Calculated properties

crystal  symmetry  theory  E_form [eV per atom]
Br6CuErLi2  C2  HSEsol  -1.59
Au6Ca2Ge3  R-3c  r2SCAN  -0.41